Computed values

clean Ru(0001) surface, band of the rock of CH3 bonded to three Ru (the lower in wavenumber of 2 such; one mode per cell) at the reacting site after the step SiMe3* → SiMe2* + Me* (earlier: SiMe3(NMe2) dissociates at its bond to NMe2), simulation cell of 1.0 nm²
functional: rev-vdW-DF2
remark: such values missed their lab check in r2SCAN+rVV10; the product may have lower forms
harmonic frequency: 426 cm^-1

hydroxylated monoclinic HfO2(-111), with 2.3 terminal OH and 2.3 bridging OH per nm², gain peak (mostly the antisymmetric stretch of H bonded to Hf and Si; the lower in wavenumber of 2 such) in the infrared difference spectrum (after less before, reacting groups only, field normal to the surface, 20 cm-1 line width) of the step O-H* + SiH3(NSi2H6) → O-SiH3* + disilazane, 1.3 nm² cell
functional: r²SCAN+rVV10
remark: such values missed their lab check in r2SCAN+rVV10; the product may have lower forms
harmonic frequency: 1482 cm^-1

InGaZnO4 (amorphous, surface OH: 6.9 nm⁻²), band of the O-H stretch of OH bonded to Ga and In (one mode per cell) at the reacting site after the step O-H* + AlMe3 → O-AlMe2* + CH4, simulation cell of 1.2 nm²
functional: rev-vdW-DF2
remark: such values missed their lab check in r2SCAN+rVV10; one small patch, and a learned potential made the glass; the product may have lower forms
harmonic frequency: 3662 cm^-1

SiO2 (amorphous, surface OH: 4.1 nm⁻²), band of the symmetric C-H stretch of CH3 bonded to C (one mode per cell) at the reacting site before the step O-H* + O-Ru(EtCp)* → (O)2Ru* + EtCpH (earlier: Ru(EtCp)(dmpd) binds at O-H and loses dmpd as Hdmpd; dmpd = 2,4-dimethylpentadienyl), simulation cell of 1.5 nm²
functional: DFT-PBEsol
remark: such values missed their lab check in r2SCAN+rVV10; one small patch, and a learned potential made the glass
harmonic frequency: 2951 cm^-1

Ge(100)-(2×1) surface made up of H–Ge–Ge–OH dimers with all OH groups on one side of the row, band of the C-C stretch of CH3 bonded to C (mixed with the N-C stretch of CH3 bonded to N; the highest in wavenumber of 3 such; one mode per cell) at the reacting site after the step O-H* + Hf(NEtMe)4 → O-Hf(NEtMe)3* + HNEtMe, simulation cell of 1.3 nm²
functional: rev-vdW-DF2
remark: the product may have lower forms
harmonic frequency: 1019 cm^-1

β-silicon carbide, nearest-neighbor P(Si)–C(Si) pair, 3C polytype, charge +1, Cs symmetry, local vibrational mode: the 3rd highest of 6, mostly of atoms other than the defect's C and P, in a phonon gap
functional: HSE06 at r²SCAN's lattice
remark: its lab check passed, but had no case like this
harmonic vibrational frequency: 728 cm^-1

2H-tungsten disulfide (P63/mmc), nearest-neighbor Ta(W)–N(S) pair, 2H polytype, at the measured lattice, charge -1, Cs symmetry, local vibrational mode: the 2nd highest of 4, mainly a stretch of Ta-N
functional: DFT-PBEsol
harmonic vibrational frequency: 597 cm^-1

baddeleyite (zirconia), nearest-neighbor Y(Zr)–N(O) pair, charge +4, at a 3-fold site of O, C1 symmetry, local vibrational mode: the highest of 3, mainly a stretch of O-N
functional: RPBE at r²SCAN's lattice
remark: its lab check passed, but had no case like this; the structure may be metastable in r2SCAN
harmonic vibrational frequency: 1296 cm^-1